DFT results

La$_{4}$Mg (I4/m) was studied in DFT-r2SCAN, where its imaginary part of the interband dielectric function at 3 eV equals 8.2 and its imaginary part of the interband dielectric function at 5 eV equals 2.9.

Within DFT-r2SCAN, VRh$_{5}$Zn$_{4}$ (P4/mmm) is found to have an imaginary part of the interband dielectric function at 0.5 eV of 72, an imaginary part of the interband dielectric function at 0.75 eV of 51, an imaginary part of the interband dielectric function at 1 eV of 32, an imaginary part of the interband dielectric function at 1.25 eV of 23, an imaginary part of the interband dielectric function at 1.5 eV of 23 and an imaginary part of the interband dielectric function at 2 eV of 20.

Dy$_{2}$ReB$_{6}$ (Pbam) was studied in DFT-r2SCAN, where its imaginary part of the interband dielectric function at 3 eV equals 14 and its imaginary part of the interband dielectric function at 5 eV equals 10.

YRhGe$_{3}$ (Pmn2$_{1}$) was studied in DFT-r2SCAN, where its imaginary part of the interband dielectric function at 3 eV equals 14 and its imaginary part of the interband dielectric function at 5 eV equals 10.

Within DFT-r2SCAN, Mg3InAl (Pnma) is found to have an imaginary part of the interband dielectric function at 3 eV of 6.4 and an imaginary part of the interband dielectric function at 5 eV of 1.2.

ScZr5Ir6 (C2/m) was studied in DFT-r2SCAN, where its imaginary part of the interband dielectric function at 0.5 eV equals 58, its imaginary part of the interband dielectric function at 0.75 eV equals 42, its imaginary part of the interband dielectric function at 1 eV equals 31, its imaginary part of the interband dielectric function at 1.25 eV equals 31, its imaginary part of the interband dielectric function at 1.5 eV equals 28 and its imaginary part of the interband dielectric function at 2 eV equals 22.

Within DFT-r2SCAN, CaY2Au3In3 (Amm2) is found to have an imaginary part of the interband dielectric function at 3 eV of 15 and an imaginary part of the interband dielectric function at 5 eV of 5.2.

NiCu$_{5}$Al$_{2}$ (P4/mmm) was studied in DFT-r2SCAN, where its imaginary part of the interband dielectric function at 0.5 eV equals 84, its imaginary part of the interband dielectric function at 0.75 eV equals 27, its imaginary part of the interband dielectric function at 1 eV equals 11, its imaginary part of the interband dielectric function at 1.25 eV equals 11, its imaginary part of the interband dielectric function at 1.5 eV equals 16 and its imaginary part of the interband dielectric function at 2 eV equals 9.5.